formula  space group  functional  logarithmic derivative of the magnetic moment with respect to volume  hydrostatic bulk modulus [GPa]
MnSn2NbO8  Cmmm, orthorhombic  r2SCAN+U  0.22  211